A missing selenium atom in triclinic Te3SeO8 (space group P-1) was studied in r2SCAN+rVV10 with HSE06 band edges (remark: further charges may be stable; From another starting structure this defect rearranged the whole cell, so a lower form exists, its energies are upper limits, and its levels may be wrong), where its trap level Et − Ev (+1/0) equals 0.65 eV, its trap depth Ec − Et (+1/0) equals 3.31 eV, its trap level Et − Ev (0/−2) equals 1.62 eV, its trap depth Ec − Et (0/−2) equals 2.34 eV, its trap level Et − Ev (−2/−4) equals 1.80 eV and its trap depth Ec − Et (−2/−4) equals 2.17 eV.
Within HSE06, chlorine on the sulfur site in orthorhombic Dy2OS2 (space group Pnma) (4c site (0.32, 0.25, 0.55)) (remark: further charges may be stable; 4f levels left out) is found to have a trap level Et − Ev (+1/0) of 3.10 eV and a trap depth Ec − Et (+1/0) of 0.03 eV.
Within HSE06, samarium on the potassium site in tetragonal K2MgH4 (space group I4/mmm) (remark: 4f levels left out) is found to have a trap level Et − Ev (+2/+1) of 3.56 eV, a trap depth Ec − Et (+2/+1) of 0.95 eV, a trap level Et − Ev (+1/0) of 3.96 eV and a trap depth Ec − Et (+1/0) of 0.55 eV.
A selenium self-interstitial in monoclinic Zn3SeS2 (space group Cc) was studied in r2SCAN with HSE06 band edges, where its trap level Et − Ev (+2/+1) equals 0.27 eV, its trap depth Ec − Et (+2/+1) equals 2.71 eV, its trap level Et − Ev (+1/0) equals 0.69 eV, its trap depth Ec − Et (+1/0) equals 2.29 eV, its trap level Et − Ev (0/−2) equals 2.97 eV and its trap depth Ec − Et (0/−2) equals 0.02 eV.
Arsenic on the silicon site in beta-K2SO4-type Ba2SiO4 was studied in HSE06, where its trap level Et − Ev (+1/−1) equals 4.12 eV, its trap depth Ec − Et (+1/−1) equals 2.31 eV, its trap level Et − Ev (−1/−3) equals 5.39 eV and its trap depth Ec − Et (−1/−3) equals 1.03 eV.
Within r2SCAN+rVV10 with HSE06 band edges, terbium on the zinc site in ZnTe (remark: 4f levels left out) is found to have a trap level Et − Ev (+1/−1) of 2.01 eV and a trap depth Ec − Et (+1/−1) of 0.31 eV.
Palladium on the aluminum site in AlN was studied in r2SCAN with HSE06 band edges, where its trap level Et − Ev (−1/−2) equals 3.77 eV, its trap depth Ec − Et (−1/−2) equals 1.83 eV, its trap level Et − Ev (−2/−3) equals 4.47 eV and its trap depth Ec − Et (−2/−3) equals 1.13 eV.
The hydrogen interstitial in rhombohedral BaAl2O(BO3)2 (space group R32) was studied in HSE06, where its trap level Et − Ev (+1/−1) equals 3.94 eV and its trap depth Ec − Et (+1/−1) equals 2.44 eV.
Within r2SCAN with HSE06 band edges, nitrogen on the oxygen site in orthorhombic BaMgTe2O7 (space group Ama2) (Wyckoff site 4b, x = 0.25, y = 0.49, z = 0.96) is found to have a trap level Et − Ev (+3/+2) of 0.98 eV, a trap depth Ec − Et (+3/+2) of 2.83 eV, a trap level Et − Ev (+2/+1) of 1.03 eV, a trap depth Ec − Et (+2/+1) of 2.79 eV, a trap level Et − Ev (+1/0) of 1.73 eV and a trap depth Ec − Et (+1/0) of 2.09 eV.
A missing hafnium atom in triclinic CeHf3O8 (space group P1) (1a (0.48, 0.51, 0.95)) was studied in r2SCAN with HSE06 band edges, where its trap level Et − Ev (−2/−4) equals 1.64 eV and its trap depth Ec − Et (−2/−4) equals 2.02 eV.
Interstitial Tm in TmOI (space group P4/nmm) was studied in HSE06 (remark: 4f levels left out), where its trap level Et − Ev (+3/+2) equals 1.60 eV, its trap depth Ec − Et (+3/+2) equals 2.68 eV, its trap level Et − Ev (+2/+1) equals 2.97 eV, its trap depth Ec − Et (+2/+1) equals 1.31 eV, its trap level Et − Ev (+1/0) equals 3.39 eV and its trap depth Ec − Et (+1/0) equals 0.88 eV.
A tin antisite on the zinc site in ilmenite-type ZnSnO3 was studied in r2SCAN with HSE06 band edges (remark: further charges may be stable), where its trap level Et − Ev (+2/+1) equals 3.29 eV, its trap depth Ec − Et (+2/+1) equals 0.07 eV, its trap level Et − Ev (+1/0) equals 3.34 eV and its trap depth Ec − Et (+1/0) equals 0.02 eV.
An oxygen self-interstitial in monoclinic Ca2B6O11 (space group P21/c) was studied in r2SCAN with HSE06 band edges (remark: further charges may be stable), where its trap level Et − Ev (0/−1) equals 2.48 eV, its trap depth Ec − Et (0/−1) equals 5.04 eV, its trap level Et − Ev (−1/−2) equals 3.59 eV and its trap depth Ec − Et (−1/−2) equals 3.93 eV.
Within r2SCAN with HSE06 band edges, Li on Zn's site in α-Zn2V2O7 (space group C2/c) (remark: further charges may be stable) is found to have a trap level Et − Ev (+1/−1) of 0.71 eV and a trap depth Ec − Et (+1/−1) of 3.33 eV.
Within HSE06, a missing oxygen atom neighboring sulfur on the oxygen site in α-quartz SiO2 is found to have a trap level Et − Ev (0/−1) of 7.55 eV and a trap depth Ec − Et (0/−1) of 0.24 eV.
Within HSE06, nitrogen on the tellurium site in tetragonal ordered ZnTe0.5Se0.5 (space group P-4m2) is found to have a trap level Et − Ev (0/−1) of 0.07 eV and a trap depth Ec − Et (0/−1) of 1.91 eV.